Ba2SrUO6 (Fm-3m): theory against experiment

Lattice constant a
- lab: 8.84 Å (cubic ordered perovskite, cubic or slightly distorted cubic)
- calculated, hybrid DFT (HSE06): 8.891 Å